We ran r2SCAN meta-GGA on an O atom (bonded to 2 In and 2 Zn at 2.04 to 2.22 Å) in InGaZnO4 quenched into the amorphous state at 3 K ps⁻¹ (quenched structure 3, no defects) (remark: such values missed their lab check; a learned potential made the glass; the sign means little, as η is near 1) and found that its C_Q(¹⁷O) is -1.66 MHz and its electric-field-gradient (EFG) asymmetry η is 0.95.
We ran LAK on r2SCAN geometries on an O atom (bonded to 2 In and 1 Ga; 3.38 Å from the defect) at interstitial H (charge -1; as a hydroxyl; nearest metals In at 2.6 Å, Ga at 2.7 Å, In at 2.8 Å, In at 2.9 Å and In at 2.9 Å) in In-Ga-Zn oxide (amorphous, 2:2:1 metal atomic ratio) (remark: such values missed their lab check; a learned potential made the glass; the structure isn't a minimum in HSE06; metals trap two of the electrons, and in HSE06 such forms are almost never as stable as charge +1; includes a lasting rearrangement of the glass) and found that its C_Q(¹⁷O) is 4.11 MHz.